First-principles data

* H/Si(100)-(2×1) at one H per dimer atom, (cyclopentadienyl)tris(dimethylamido)hafnium adsorbed, A = 1.18 nm² per cell: r2SCAN+rVV10 change in the cell's dipole moment on adsorption (positive if its positive end points outward) 0.16 e Å, zero-point correction to the adsorption energy 0.02 eV, harmonic entropy of adsorption (250 °C, 1 bar) -213 J/(mol K)
* (101) surface of α-cristobalite SiO2 with 4.9 Q³ silanols per nm², reaction O-SiH2I* + NH2 → O-SiHI* + NH3 (hydrogen abstraction by a radical; following O-H* + SiH2I2 → O-SiH2I* + HI; the grafted Si is bonded to one O of the surface), in-plane supercell area of 1.63 nm²: transition-state theory on HSE06-D3(BJ)//r2SCAN+rVV10 with a ωB97M-V cluster correction (remark: not checked against measurements; depends by tenths of an eV on whether the radical is hydrogen-bonded; depends on whether the radical takes a hydrogen bond) log10 of the rate of crossing the barrier in s⁻¹ (from the gas at 1 Torr, per free site, 300 °C) 4.8, log10 of the rate of crossing the barrier in s⁻¹ (from the gas at 1 Torr, per free site, 400 °C) 4.4, log10 of the rate constant of crossing the barrier in s⁻¹ (from the adsorbed state, 100 °C) 8.8, log10 of the rate constant of crossing the barrier in s⁻¹ (from the adsorbed state, 200 °C) 9.4, log10 of the rate constant of crossing the barrier in s⁻¹ (from the adsorbed state, 300 °C) 9.8, log10 of the rate constant of crossing the barrier in s⁻¹ (from the adsorbed state, 400 °C) 10.1
* HCO* dissociation to CH* + O* at the (211) surface of iridium: r2SCAN+rVV10//rev-vdW-DF2 (remark: the same calculation in rev-vdW-DF2 missed its lab check) activation barrier from the adsorbed reactant 0.95 eV
* Hf-doped Cu(100) (one substitutional dopant, site 1.8 Å below the surface): rev-vdW-DF2 (remark: this method missed its lab check on pure metals) substitution energy (Hf taken from solid Hf, Cu returned to solid Cu) 0.01 eV, segregation energy (from the like site 5.4 Å deep, negative if this site is favored) -0.12 eV
* unimolecular decomposition of SnHCl(g) to SnCl(g) and H(g): r2SCAN-D4//ωB97X-D3(BJ) (remark: not checked against measurements) bond dissociation energy at 0 K 2.46 eV
* polar orthorhombic (Pca21) Hf0.5Zr0.5O2 with Al on 6.25% of the cation sites and compensating vacancies on 1.56% of the O sites, Hf15Zr15Al2O63 SQS (one configuration), (001) film, in-plane strain 0% biaxial, single domain, long axis labelled 1, polarization axis labelled 3 with its sense taken from the fluorite parent: GGA-PBEsol (remark: not checked against measurements) elastic constant C44 63 GPa, elastic constant C55 53 GPa, elastic constant C66 96 GPa
* ZnTe (F-43m), Cu on Zn's site at the coherent twin boundary on (111), a rotation twin, charge -1: HSE06 on r2SCAN geometries (remark: not checked against measurements) segregation energy (on the site nearest the fault plane, negative if bound, from the side of the polar fault on which the guest's energy is lower) 0.015 eV, segregation energy (on the lowest site near the fault, negative if bound, from the side of the polar fault on which the guest's energy is lower) 0.008 eV
* InGaZnO4 (amorphous), Ga atom (bonded to 4 O; 3.67 Å from the defect) at an O vacancy holding one H (charge -1; as H on metal; the missing O was bonded to 1 In, 1 Ga and 1 Zn; nearest metals In at 1.6 Å, Ga at 1.7 Å, Zn at 2.5 Å, Zn at 2.7 Å and Ga at 3.7 Å): HSE06 on r2SCAN geometries (remark: such values missed their lab check; a learned potential made the glass; metals trap two of the electrons, and in HSE06 such forms are almost never as stable as charge +1) quadrupole coupling C_Q of ⁷¹Ga -13.7 MHz
* TS2 for Si–Ge bond cleavage in SiHF2-GeH3 (SiGe cluster model) by aqueous HF2⁻, 3 further explicit waters, etchant at 1 mol/L, associative path; at this point: Si-F forms and H transfer: B3LYP-D4/C-PCM Si-Ge distance (bond to the leaving group) 2.425 Å, magnitude of the imaginary frequency 202 cm-1, Si-F distance (forming bond) 2.275 Å, angle between the forming bond and the bond to the leaving group 83 degrees
* the gas-phase dissociation SrF⁻ → Sr + F⁻: ωB97M-V//ωB97X-D3(BJ) (remark: not checked against measurements) dissociation energy at 0 K 2.99 eV
* aqueous half-reaction [MoOCl2(OH)2(H2O)]⁻ + H⁺ + e⁻ ⇌ [MoCl2(OH)3(H2O)]⁻: ωB97M-V/SMD//B3LYP-D4 with 12 explicit outer waters (remark: the method's mean absolute error on like measurements is 0.19 V) standard reduction potential vs SHE 0.08 V
* gas-phase dissociative ionization e⁻ + MoCpCl → MoCp + Cl⁺ + 2 e⁻: CCSD(T)//ωB97X-D3(BJ) (remark: not checked against measurements) thermochemical threshold energy at 0 K 18.30 eV
* D1a MoNi4, r2SCAN-optimized geometry: r2SCAN + Boltzmann transport with a constant mean free path (remark: not checked against measurements) transverse orbital magnetoresistance Δρ/ρ (averaged over three axes, with field times mean free path at 100 T nm) 1.1 %, transverse orbital magnetoresistance Δρ/ρ (averaged over three axes, with field times mean free path at 1000 T nm) 33 %, longitudinal orbital magnetoresistance Δρ/ρ (averaged over three axes, with field times mean free path at 100 T nm) 0.63 %, longitudinal orbital magnetoresistance Δρ/ρ (averaged over three axes, with field times mean free path at 1000 T nm) 22 %
* amorphous oxide with a metal composition of In:Ga:Zn = 1:1:2, O atom (bonded to 1 In, 1 Ga and 2 Zn at 1.91 to 2.25 Å), non-defective cell, melt-quench realization 1: HSE06 on r2SCAN geometries (remark: such values missed their lab check; a learned potential made the glass; the sign means little, as η is near 1) quadrupole coupling C_Q of ¹⁷O 1.71 MHz
* CH3OH* → CH3* + OH* on N/Ti-terminated TiN(100): harmonic transition-state theory on optB88-vdW//rev-vdW-DF2 (remark: the same calculation in rev-vdW-DF2 missed its lab check on barriers) log10 of the forward rate constant in s⁻¹ (200 °C) 2.8, log10 of the forward rate constant in s⁻¹ (300 °C) 4.8, log10 of the forward rate constant in s⁻¹ (400 °C) 6.2, log10 of the backward rate constant in s⁻¹ (300 °C, per site at unit coverages) -5.2, log10 of the reaction probability per collision from the gas (300 °C) -5.0
* initially bare Al(111), after adsorbing 29.0 O per nm², 0.83 nm² cell: r2SCAN+rVV10 (remark: a rebuilt layer, which a real surface needn't reach; from a provisional projection) mean O-Al ICOHP (added O bonded to 4 Al, with at least one of those over 0.6 Å above it) -4.52 eV, mean O-Al bond order ICOBI (added O bonded to 4 Al, with at least one of those over 0.6 Å above it) 0.40
* an adatom of In on free-standing monolayer h-BN: rev-vdW-DF2 (remark: not checked against measurements) binding energy of the free neutral atom to the sheet (positive if bound) 0.29 eV
* bare W(110), (cyclopentadienyl)tris(dimethylamido)hafnium adsorbed on a full inhibitor layer of 1-hexyne (bound by BuCCH → C6H9* + ½ H2; 5.4 per nm²), less one molecule per cell,, 1.48 nm² cell, gas at 10 Pa: transition-state theory on rev-vdW-DF2//r2SCAN+rVV10 (remark: not checked against measurements; with estimated vibrations) log10 of the equilibrium fractional coverage by the intact molecule, ignoring reactions (250 °C) -11.2
* In-doped Ru(0001) (one substitutional dopant, site 4.2 Å below the surface): RPBE on rescaled rev-vdW-DF2 geometries (remark: the same calculation in rev-vdW-DF2 missed its lab check on pure metals) substitution energy (In taken from gaseous InH3 minus 3/2 H2, Ru returned to solid Ru) -0.60 eV
* 4H-SiC(0001) surface with one OH group bonded to each topmost Si, reaction O-H* + HfCl4 → O-HfCl3* + HCl, 0.98 nm² periodic slab, gas held at 10 Pa: transition-state theory on r2SCAN+rVV10 (remark: this method missed its lab check on sticking probabilities; an unconfirmed saddle; on the hexagonally stacked one of this polytype's two terraces; with estimated vibrations) log10 of the net rate per site in s⁻¹, ignoring competing reactions (150 °C) 4.2, log10 of the net rate per site in s⁻¹, ignoring competing reactions (250 °C) 4.1, log10 of the net rate per site in s⁻¹, ignoring competing reactions (350 °C) 4.1, log10 of the net rate per site in s⁻¹, ignoring competing reactions (450 °C) 4.0
* monoclinic (P21/c) HfO2 with Ba on 3.12% of the cation sites and compensating vacancies on 1.56% of the O sites, clamped to the polar phase's (111) plane at +1% biaxial strain, in its own lowest orientation, one quasi-random Hf31BaO63 cell: HSE06 on r2SCAN+rVV10 geometries (remark: not checked against measurements) highest filled level relative to the polar Pca21 film's (aligned at the anions) -0.02 eV, lowest empty level relative to the polar Pca21 film's (aligned at the anions) -0.05 eV
* near-interface C dangling bond (three C–Si back bonds) in polar-face 4H-SiC/SiO2 after Cl addition, 1.0 Å from the SiO2/4H-SiC(000-1) C-face interface (interface 2), on the 4H-SiC side: r²SCAN (remark: one site in one model; the site was built around H, so may be tight; a lower structure may be missing; not checked against measurements) binding energy (positive if bound) relative to a free Cl atom (charge 0 before and after) 1.78 eV, binding energy (positive if bound) relative to a free Cl atom (Fermi level at the VBM of 4H-SiC) 1.78 eV, binding energy (positive if bound) relative to a free Cl atom (Fermi level at mid-gap of 4H-SiC) 1.78 eV, binding energy (positive if bound) relative to a free Cl atom (Fermi level at the CBM of 4H-SiC) 0.55 eV
* Mo(PhEt)2 adsorbed on Mo(111), PhEt: ethylbenzene: r2SCAN+rVV10//rev-vdW-DF2 (remark: the same calculation in rev-vdW-DF2 missed its lab check; some starts fell apart, so it may be short-lived) adsorption energy (negative if bound) -2.34 eV, formation energy (against Mo(s), CH4(g) and H2(g)) 16.14 eV
* an isolated pair of neutral Mg and Pd atoms, lowest electronic state found, spin-unrestricted: scalar-relativistic r2SCAN expectation value of S² (0.2 Å apart) 2.03, expectation value of S² (0.25 Å apart) 2.02, expectation value of S² (0.3 Å apart) 2.02, expectation value of S² (0.35 Å apart) 2.02, expectation value of S² (0.4 Å apart) 2.01, expectation value of S² (0.45 Å apart) 2.01